## m-hafnium dioxide, pair made of O-site S and Hf-site Ba
DFT-HSE06 results
remark: Ba_Hf–S_O(+4) may not be converged
ε(+2/+4) − E$_{v}$: 1.69 eV
E$_{c}$ − ε(+2/+4): 4.00 eV